DFT results

Q: What does r²SCAN+rVV10 give for the (10-17) surface of MgNiO3 in R-3 (no spin)?
A: The surface energy per unit area is 1.9 J/m^2.

Task: estimate the r2SCAN meta-GGA result for a (001)-oriented Pb3CrO6 surface in No. 2 (no spin).
Answer: surface energy per unit area 0.3 J/m^2

Q: What does r²SCAN+rVV10 give for a (021)-oriented CH2BN surface in No. 25 (remark: may be polar)?
A: The surface energy per unit area is 2.2 J/m^2.

Task: estimate the r²SCAN+rVV10 result for a (100)-oriented Cs3AsTe3 surface in No. 15.
Answer: surface energy per unit area 0.3 J/m^2